DFT results

- zinc monoxide, Ru atom occupying a Zn lattice site, charge +3, spin 1/2, about Cs symmetry, nucleus: Zn with 3 O at 1.89 to 1.96 Å, 3.12 Å from the atom with the most spin: DD-PBE0 on HSE06 geometries (remark: the isotropic part lacks core polarization) a_iso(⁶⁷Zn) 6.35 MHz, ⁶⁷Zn dipolar hyperfine coupling T (A∥ = a_iso + 2T) 0.64 MHz
- indium gallium zinc oxide [P2/m, No. 10], complex of a Zn-on-Ga antisite and a Zn-on-Ga antisite, Ga and Zn ordered in rows, charge -1, spin 1/2, about Cs symmetry, nucleus: Zn with 4 O at 1.96 to 2.00 Å, 2.0 Å from the atom with the most spin: PBEsol on HSE06 geometries (remark: the isotropic part lacks core polarization) a_iso(⁶⁷Zn) -15.1 MHz, ⁶⁷Zn dipolar hyperfine coupling T (A∥ = a_iso + 2T) -2.45 MHz